Calculated properties

Task: estimate the PET-OMat-S (machine-learned potential) result for Na2TaNbO6 [R3] (+0.75% biaxial strain in the (0001) plane) (remark: without LO-TO splitting).
Answer: highest-frequency Γ mode without LO–TO splitting 755 cm⁻¹